DFT results

a bilayer of MoSSe (S-Mo-Se from the bottom) sliding from AbA BcB to AbA CaC stacking, sites lettered from the bottom, anions in capitals
functional: r2SCAN+rVV10
remark: not checked against measurements
magnitude of the electrostatic potential step across a lone MoSSe layer on this lattice: 0.741 V
change in the vacuum-to-vacuum electric potential difference, top minus bottom: 106.7 mV
reversible 2D polarisation P_⊥ (half the absolute change in perpendicular dipole moment per unit area): 0.472 pC/m
interlayer binding energy (in AbA BcB stacking): 21.79 meV/Å²
sliding barrier (out of AbA BcB stacking): 17.75 meV per unit cell
sliding barrier per area (out of AbA BcB stacking): 1.958 meV/Å²